DFT results

At the r²SCAN level, rhombohedral AgBC4PN3 (R3m) (remark: doubtful: the cell and its end members may not have kept one structure) shows an enthalpy of mixing ΔH_mix from the P-43m end members AgBC4N4 and AgBC4P4 of -28.47 meV per atom.